Formula, Space group, System, Method, Result
RbNaCd2Bi2, P4mm, -, r²SCAN, a-axis length 4.809 Å; c-axis length 8.917 Å; density 6.050 g/cm^3; average nearest-neighbour interatomic distance 3.200 Å; average nearest-neighbor distance around Cd (CN = 4) 3.046 Å
DyAu2Al2, "P4/nmm, tetragonal", "(100) slab, film thickness 4.3 Å", BLYP+U+SOC, DOS near E_F (about ±0.2 eV) 1.031 states/eV per atom; maximum local spin moment 4.949 Bohr magnetons; maximum absolute site-resolved orbital moment m_orb 1.857 Bohr magnetons